Computed values

Compound, Symmetry, Case, Theory, Remark, Surface energy σ [J/m^2]
NaNpCO5, Pmn21, "(100) surface, 12.2 Å film", DFT (PBEsol), -, 0.9
rhombohedral In1 Sb1 Sn1, "R3m, No. 160", "(112̄0) surface plane, 6.3 Å thick film", DFT (PBEsol), -, 0.4
orthorhombic Mo1 Pt1, "Pmma, No. 51", "(110) surface plane, 5.8 Å thick film", DFT-LDA, doubtful: it includes the strain energy of another functional's geometry, 3.2
hexagonal Sc8 Te1, "P6̄2m, No. 189", "(101̄0) surface plane, 14.5 Å thick film", r²SCAN+SOC, doubtful: it includes the strain energy of another functional's geometry, 1.4
hexagonal Cd2 Th1, "P6/mmm, No. 191", "(112̄0) surface plane, 7.5 Å thick film", DFT (PBEsol), -, 1.1
orthorhombic Cd2 S4 Se1 Zn3, "Imm2, No. 44", "(100) surface plane, 7.9 Å thick film", DFT-LDA, doubtful: it includes the strain energy of another functional's geometry, 0.6
BaMn2C2, I4/mmm, "(101) surface, 10.2 Å film", r2SCAN meta-GGA, doubtful: it includes the strain energy of another functional's geometry, 1.6
monoclinic Mo1 Ni1 Ru1, "P2₁/m, No. 11", "(010) surface plane, 6.3 Å thick film", DFT (PBEsol), -, 2.8
Mo5Pt4, I4/mmm, "(110) surface, 11.8 Å film", HSE06 hybrid DFT, doubtful: it includes the strain energy of another functional's geometry, 2.3
hexagonal Ge6 Hf1 Ni6, "P6/mmm, No. 191", "(101̄1) surface plane, 3.8 Å thick film", BEEF-vdW, doubtful: it includes the strain energy of another functional's geometry, 1.3
SrZn2F6, C2/m, "(010) surface, 4.0 Å film", PET-MAD-S 1.6 (machine-learned potential), -, 0.5
triclinic Ba1 Cr1 F8 Sr2, "P1̄, No. 2", "(110) surface plane, 10.6 Å thick film", r²SCAN+rVV10, -, 0.5
monoclinic Ca2 In1 Ir2 Sn3, "Cm, No. 8", "(010) surface plane, 4.3 Å thick film", r2SCAN meta-GGA, -, 1.0
rhombohedral In3 Se1, "R3̄m, No. 166", "(101̄0) surface plane, 3.4 Å thick film", DFT-LDA, doubtful: it includes the strain energy of another functional's geometry, 0.5
monoclinic Os1 P4 Ru1, "P2/m, No. 10", "(110) surface plane, 10.1 Å thick film", DFT (PBEsol), -, 1.8
monoclinic ordered Hf₀.₅Zr₁.₅S₃, "C2/m, No. 12", "(010) surface plane, 21.3 Å thick film", SG4, doubtful: it includes the strain energy of another functional's geometry, 0.7
orthorhombic Mg5 Sn2, "Ibam, No. 72", "(110) surface plane, 13.1 Å thick film", BLYP, doubtful: it includes the strain energy of another functional's geometry, 0.2
orthorhombic Mg1 Sc1 Zn3, "Cmcm, No. 63", "(001) surface plane, 6.5 Å thick film", r2SCAN meta-GGA, -, 1.4
tetragonal Ge1 Sc2, "P4/nmm, No. 129", "(101) surface plane, 10.6 Å thick film", MACE-MPA-0 (machine-learned potential), -, 1.4
tetragonal Cu2 Rh1 Ti1, "I4/mmm, No. 139", "(100) surface plane, 5.3 Å thick film", r2SCAN meta-GGA, -, 2.4
tetragonal Co3 Pt5, "P4/mmm, No. 123", "(110) surface plane, 9.5 Å thick film", BEEF-vdW, doubtful: it includes the strain energy of another functional's geometry, 2.0
hexagonal Al6 Fe1 Ge2, "P6̄2m, No. 189", "(101̄0) surface plane, 5.8 Å thick film", r2SCAN meta-GGA, -, 0.8
orthorhombic Cr1 Ir5, "Cmmm, No. 65", "(010) surface plane, 5.7 Å thick film", r2SCAN meta-GGA, doubtful: it includes the strain energy of another functional's geometry, 2.9
inverse perovskite Ba₃SiO, -, "(001) surface plane, 7.4 Å thick film", optB88-vdW, doubtful: it includes the strain energy of another functional's geometry, 0.7